DFT results

Task: estimate the HSE06@PBE result for CdSbS2Br [C2/m, monoclinic] (+1.5% uniaxial strain along [100]).
Answer: theoretical minimum direct band gap 2.329 eV

Task: estimate the r2SCAN+rVV10 result for HfPtSe4 [P2/m, monoclinic] (remark: doubtful).
Answer: theoretical minimum direct band gap 0.736 eV

Q: What does WC give for a 2D form of WSTe?
A: The theoretical minimum direct band gap is 1.664 eV.

Task: estimate the GGA-PBEsol result for LaMnBiO [P4/nmm, tetragonal] (at 4 GPa).
Answer: theoretical minimum direct band gap 0.321 eV

Q: What does GGA-PBEsol give for NaLaS2 [R-3m, rhombohedral] (at 4.5 GPa)?
A: The theoretical minimum direct band gap is 2.620 eV.

Q: What does PBE0 give for Al3P2As [P3m1, trigonal]?
A: The theoretical minimum direct band gap is 4.092 eV.

Q: What does GGA-PBEsol give for LaLuSc2O6 [P4/mmm, tetragonal]?
A: The theoretical minimum direct band gap is 2.668 eV.

Task: estimate the HSE06@PBE result for MgZn2S2Se [P3m1, trigonal].
Answer: theoretical minimum direct band gap 2.861 eV